Computed values

Within HSE06@PBE, ordered Hf0.75Zr0.25O2 (I-42m, #121) is found to have a calculated smallest direct gap of 6.410 eV.